Simulation summary

Formula & Case & Method & Result \\
\hline
gaseous TaF5(PMe3) & - & PBE0-D3(BJ) & shortest Ta-F distance (centre to ligand) 1.863 Å; longest Ta-F distance (centre to ligand) 1.885 Å; Ta-P distance (centre to ligand) 2.705 Å; intrinsic atomic orbital charge on the central Ta 2.10 e; Bader charge on the central Ta 3.19 e \\
gaseous TaF5⁺ & doublet, cation of: tantalum pentafluoride & ωB97X-D3(BJ) & shortest Ta-F distance (center to ligand) 1.809 Å; longest Ta-F distance (center to ligand) 2.568 Å; smallest F-Ta-F angle 71 degrees; largest F-Ta-F angle 176 degrees \\
gaseous TaF4Br & - & PBE0-D3(BJ) & shortest Ta-F distance (centre to ligand) 1.841 Å; longest Ta-F distance (centre to ligand) 1.871 Å; Ta-Br distance (centre to ligand) 2.411 Å; intrinsic atomic orbital charge on the central Ta 2.03 e; Bader charge on the central Ta 3.07 e \\